Simulation summary

At the vdW-DF-C09 level, MoSSeTe2W (No. 6) (remark: doubtful: it includes the strain energy of another functional's geometry) shows a WMoSSe3–WMoSTe3 mixing energy (Pm endmembers as reference) of 0.868 meV per atom.